Simulation summary

C6H2B2Cl2O4 (P-1), P = 2 GPa | HSE06+D3 | theoretical energy gap: 4.31 eV